Simulation summary

formula, system, theory, remark, result
CH3NCH/Ru(0001), -, RPBE//rev-vdW-DF2, the same calculation in rev-vdW-DF2 missed its lab check, "formation energy (against CH4(g), NH3(g) and H2(g)) 2.45 eV"
an O vacancy in amorphous InGaZnO4 of low density (5.24 g/cm³), "mean over sites, Fermi level at the conduction band minimum, against ½O2", DD-PBE0, a learned potential made the glass; not checked against measurements, formation energy (charge +2) 4.98 eV; formation energy (charge 0) 3.56 eV